compound; space group; system; method; remark; result
LuHfPd2; Pm, No. 6; -; SOGGA; -; calculated VBM–CBM gap 0.00 eV
Y2CSe; P63/mmc, No. 194; -; PET-OMAD-S (machine-learned potential); -; "polycrystalline shear modulus in the Voigt-Reuss-Hill approximation 68.45 GPa; Hill Young's modulus E_H 167.3 GPa; elastic constant C11 180.5 GPa; elastic constant C12 50.32 GPa; elastic constant C13 60.44 GPa; elastic constant C33 200.8 GPa"
Ca2IrCuC; P4/mmm, No. 123; -; HSEsol; without LO-TO splitting; highest Γ-point phonon frequency 833 cm⁻¹
Tl2AlH5; P4/mmm, No. 123; -; SCAN; -; cell volume per atom 15.4 Å3/atom
CaGe4O9; C2, No. 5; -; rigid-ion Morse (force field); -; cell volume per atom 12.8 Å3/atom
PtAu2; C2/m; -1.2% uniaxial strain along [100]; DFT-PBEsol; -; "average DOS within approximately ±0.2 eV of the Fermi level 0.544 states/eV per atom; axial stress under uniaxial loading (tensile positive) -0.702 GPa"
ordered Cd0.25Hg0.5Zn0.25Te; P-4m2, No. 115; +1% isotropic strain within the (110) plane; GAM; without LO-TO splitting; highest Γ-point phonon frequency 143 cm⁻¹
Ag3NbSe2Te2; Cmm2, No. 35; -; SOGGA; -; directionally averaged hole effective mass (harmonic mean) 0.492 m_e